Simulation summary

Compound	Symmetry	Theory	Result
InCr₄Se₈	F4̄3m, #216	r2SCAN	ρ_calc 5.32 g/cm^3
Sr₂CaTe₃	P3̄m1, #164	r²SCAN+rVV10	G 24.4 GPa; modulus of elasticity 60.3 GPa; Poisson's ratio ν 0.24; ρ_calc 4.69 g/cm^3; bulk modulus 38.2 GPa; elastic anisotropy (universal index) 0.84
RbKCd₃O₄	Cm, #8	r²SCAN shifted to the HSE06 gap	calculated absorption onset relative to the band gap 0.04 eV; optical absorption edge at 10 μm⁻¹ (direct transitions only) 2.57 eV; direct-transition absorption coefficient α(589 nm) 5.7 per μm; theoretical maximum power conversion efficiency of a 0.5 μm thick solar cell from direct absorption 26.6 %
Li₃Mg₂US₆	C2/m, #12	r2SCAN	net magnetization 0.00 μB/atom
TlHBr₂	I4/mcm, #140	r²SCAN+rVV10 shifted to the HSE06 gap	ordinary refractive index at 589 nm 2.25; refractive index nc at 589 nm 2.09
Ba₄CeS₆	R3̄c, #167	r²SCAN+rVV10	band center ε_3p − E_VBM of occupied S states -1.15 eV
Cr₂PaNpO₈	C2, #5	r²SCAN+U	Np local moment 1.80 μ_B
MnCoNiSb	F4̄3m, #216	r2SCAN	cell volume per atom 13.9 Å^3/atom